Crystal; System; Method; Remark; Result
amorphous InGaZnO4 (cooled at 3 K/ps); "O atom (bonded to 1 Ga and 2 Zn; to 1 Ga and 3 Zn without the defect; 1.93 Å from the defect) at interstitial H (charge +1; as a hydroxyl; nearest metals In at 2.6 Å, Zn at 2.6 Å, In at 2.6 Å, Ga at 2.7 Å and Zn at 2.9 Å)"; HSE06 on r2SCAN geometries; "such values missed their lab check; a learned potential made the glass; includes a lasting rearrangement of the glass"; ¹⁷O NMR quadrupolar coupling parameter C_Q 4.27 MHz
amorphous In-Ga-Zn oxide (In:Ga:Zn = 5:1:6); O atom (bonded to 1 In and 3 Zn at 2.00 to 2.17 Å), defect-free, quenched sample 2; DFT-r2SCAN; "such values missed their lab check; a learned potential made the glass"; "¹⁷O NMR quadrupolar coupling parameter C_Q 1.84 MHz; electric-field-gradient (EFG) asymmetry η 0.56"
amorphous In-Ga-Zn oxide (In:Ga:Zn = 1:3:6); O atom (bonded to 1 Ga and 2 Zn at 1.79 to 1.97 Å) (the higher in coupling of 2 such), defect-free, quenched sample 2; HSE06 on r2SCAN geometries; "such values missed their lab check; a learned potential made the glass"; ¹⁷O NMR quadrupolar coupling parameter C_Q 4.84 MHz
amorphous oxide with a metal composition of In:Ga:Zn = 2:1:1; "O atom (bonded to 3 Ga; to 2 Ga and 1 Zn without the defect; 2.82 Å from the defect) at interstitial H (charge +1; as a hydroxyl; nearest metals Ga at 2.3 Å, In at 2.4 Å, Ga at 2.5 Å, Ga at 2.8 Å and In at 3.0 Å)"; LAK on r2SCAN geometries; "such values missed their lab check; a learned potential made the glass"; ¹⁷O NMR quadrupolar coupling parameter C_Q 4.63 MHz